Mo3VS6Se2 (Imm2), As substituting for Se, 1 in 4
functional: rVV10
energy of substitution: 1.43 eV

HfW3Mo4N8 (Pm), C substituting for N (site 2 of 8), 1 in 16
functional: r2SCAN
energy of substitution: 1.22 eV

Al<sub>2</sub>GaInP<sub>4</sub> (I-4), Cd substituting for Al (site 2 of 2), 1-in-10 replacement
functional: r2SCAN
energy of substitution: 2.11 eV

ZnHg<sub>3</sub>MgTe<sub>5</sub> (Cm), Se substituting for Te (site 3 of 5), 1-in-15 replacement
functional: r2SCAN
energy of substitution: -0.05 eV

kaliochalcite (KH<sub>3</sub>Cu<sub>2</sub>S<sub>2</sub>O<sub>10</sub>), Au substituting for Cu, 1-in-4 replacement
functional: r2SCAN
remark: doubtful
energy of substitution: 2.51 eV

Rb2CdGe (Cmcm), Si substituting for Ge, 1 in 8
functional: LDA
remark: doubtful: it includes the strain energy of another functional's geometry
energy of substitution: 0.49 eV

HgZnS2 (Pna21), As substituting for S (site 1 of 2), 1 in 16
functional: MACE-MPA-0 (machine-learned potential)
energy of substitution: 1.35 eV

ZnCuPtTa (F-43m), Ni substituting for Pt, 1-in-8 replacement
functional: r2SCAN
energy of substitution: 0.99 eV

stannite-type CdCu<sub>2</sub>GeTe<sub>4</sub>, Pt substituting for Cu, 1-in-8 replacement
functional: WC
remark: doubtful: it includes the strain energy of another functional's geometry
energy of substitution: 0.42 eV

CuZnF5 (C2/c), O substituting for F (site 1 of 3), 1 in 20
functional: vdW-DF2
remark: not the ground state; doubtful: it includes the strain energy of another functional's geometry
energy of substitution: 2.53 eV

Hf<sub>6</sub>O (R-3), Zr substituting for Hf, 1-in-24 replacement
functional: r2SCAN
energy of substitution: -0.01 eV

In3Al3P4As2 (P3m1), N substituting for P (site 4 of 4), 1 in 12
functional: r2SCAN
energy of substitution: 0.46 eV

Zn<sub>4</sub>CsP<sub>3</sub> (P4/mmm), Ba substituting for Cs, 1-in-4 replacement
functional: PBEsol
remark: doubtful
energy of substitution: -0.87 eV

Ga<sub>8</sub>P<sub>2</sub>As<sub>5</sub>Sb (Pm), Al substituting for Ga (site 5 of 8), 1-in-16 replacement
functional: LDA
remark: doubtful: it includes the strain energy of another functional's geometry
energy of substitution: -0.33 eV

AlGa<sub>3</sub>N<sub>3</sub>P (Pm), Si substituting for N (site 1 of 3), 1-in-12 replacement
functional: r2SCAN
energy of substitution: 4.13 eV

B2 rhodium aluminide, Pb substituting for Rh, 1-in-16 replacement
functional: PBEsol
energy of substitution: 5.64 eV

Pd<sub>5</sub>Sr<sub>2</sub>P<sub>2</sub> (P4/mmm), Ba substituting for Sr (16-fold site), 1-in-8 replacement
functional: HSE06
energy of substitution: 0.58 eV

layered hexagonal MoMgN<sub>2</sub>, Ca substituting for Mg, 1-in-8 replacement
functional: PBEsol
energy of substitution: 0.22 eV

RhY<sub>4</sub> (I-42d), Co substituting for Rh, 1-in-6 replacement
functional: MACE-MPA-0 (machine-learned potential)
remark: doubtful
energy of substitution: 1.29 eV

BaWO4 (C2/c), As substituting for W, 1 in 4
functional: r2SCAN+rVV10
energy of substitution: 5.93 eV

NiAs-type AlAs (P63/mmc), Ta substituting for Al, 1 in 18
functional: OFR2
remark: doubtful: it includes the strain energy of another functional's geometry
energy of substitution: 0.36 eV

Mg2SnSiAs4 (I-4), Ca substituting for Mg (site 2 of 2), 1 in 10
functional: mBEEF
remark: doubtful: it includes the strain energy of another functional's geometry
energy of substitution: -0.44 eV

Pt<sub>3</sub>NaO<sub>4</sub> (Pm-3n), Pd substituting for Pt, 1-in-12 replacement
functional: LDA
remark: doubtful: it includes the strain energy of another functional's geometry
energy of substitution: -0.08 eV

CuSc<sub>2</sub>Se<sub>4</sub> (I4<sub>1</sub>/amd), Cl substituting for Se, 1-in-16 replacement
functional: LDA
remark: doubtful: it includes the strain energy of another functional's geometry
energy of substitution: -1.77 eV